DFT results

low-density amorphous InGaZnO₄ (5.24 g/cm³), O atom (of a hydroxyl; neighbours In at 2.13 Å (which has 5 O), In at 2.19 Å (6 O); H at 0.987 Å; 0.99 Å from the defect) at interstitial H (charge +1; as a hydroxyl; nearest metals In at 2.6 Å, In at 2.6 Å, In at 2.9 Å, Ga at 3.1 Å and In at 3.1 Å) by LAK ΔSCF on r²SCAN geometries (remark: a learned potential made the glass; without the cell's charged background, about 0.2 eV higher per unit of positive charge) -> O 1s binding energy relative to the average for oxygen in the defect-free film 1.11 eV